At the DFT-r2SCAN level, a neutral Li monovacancy (V_{Li}) in NbSc₂LiN₄ (space group No. 42) (supercell of 32 atoms) (remark: doubtful: the moment doesn't fit the electron count, so bands are partly filled on this k-mesh) shows a net μ_spin per cell of 0.625 μ_B and a highest spin moment of any atom of 0.236 μ_B.
At the DFT-PBEsol level, N substituting for O in CrGaB2O6 (space group R-3) (1 in 24) shows a net μ_spin per cell of 10.99 μ_B and a highest spin moment of any atom of 2.797 μ_B.
According to DFT-r2SCAN, Fe substituting for Al (next to 2 As and 2 P) in In6Al2P5As3 (space group P1) (1 in 4) has a net μ_spin per cell of 5 μ_B and a highest spin moment of any atom of 3.626 μ_B.
According to DFT-r2SCAN, vanadium at the Si position in α-quartz SiO₂ (space group No. 154) (1 out of 9) has a net μ_spin per cell of 1 μ_B and a highest spin moment of any atom of 0.791 μ_B.